Calculated properties

A Ga atom (bonded to 5 O; to 6 O without the defect; 3.03 Å from the defect) at interstitial H (charge -1; as a hydroxyl; nearest metals Ga at 2.4 Å, Ga at 2.5 Å, Ga at 2.6 Å, Ga at 2.6 Å and Ga at 2.9 Å) in glassy Ga2O3 was studied in r2SCAN (remark: such values missed their lab check; a learned potential made the glass; metals trap two of the electrons; includes a lasting rearrangement of the glass), where its ⁷¹Ga quadrupole coupling C_Q (eQV_zz/h) equals 21.0 MHz and its quadrupolar asymmetry equals 0.46.